DFT results

1. S1 Se3 Sn1 V1, two-dimensional crystal, both in-plane lattice constants changed by +1.6%: RPBE work function 5.31 eV